DFT results

Task: estimate the r²SCAN+rVV10 result for the band of the Ta-O stretch of O bonded to Hf and Ta (one mode per cell) at the reacting site after the step O-H* + TaCl5 → O-TaCl4* + HCl on HfO2(-111) (monoclinic, hydroxylated, terminal OH 2.3/nm², bridging OH 2.3/nm²) (1.3 nm² cell) (remark: the product may have lower forms).
Answer: mean length of the stretching bonds 1.815 Å and Cartesian force constant between the bond's two atoms (along the bond) 30.3 eV/Å²

Task: estimate the rev-vdW-DF2 result for the band of the symmetric W-O stretch of O bonded to Ga and W (mixed with the Ga-O stretch of O bonded to Ga and W; one mode per cell) at the reacting site after the step O-H* + O-WF5* → (O)2WF4* + HF (earlier: WF6 binds at O-H and loses F as HF) on amorphous InGaZnO4 surface model (OH coverage = 6.9 nm⁻²) (1.2 nm² cell) (remark: one small patch, and a learned potential made the glass; the product may have lower forms).
Answer: mean length of the stretching bonds 1.829 Å